Calculated properties

MgSnGe2O7 [C2]; GGA-PBEsol; E_f: -1.91 eV atom⁻¹
indium monosulfide, sheet, +1.5% uniaxial strain along a shortest lattice vector; HSE06@PBE; EA: 4.22 eV
LaScAl2O6 [R32]; AM05; effective mass of electrons: 2.12 m_e
LiNiSn2 [P-3m1]; LAK; calculated bandgap energy: 0.00 eV